Simulation summary

Crystal  Space group  Functional  La quadrupolar coupling magnitude [MHz]  max. NQR freq. (La) [MHz]  Electric field gradient (EFG) V_zz at copper nuclei [×10²¹ V/m²]  Cu quadrupolar asymmetry parameter η_Q  Cu quadrupolar coupling magnitude [MHz]  max. NQR freq. (Cu) [MHz]
CaLaCu4  Immm  r2SCAN meta-GGA  18.7  3.80  4.74  0.06  25.2  12.6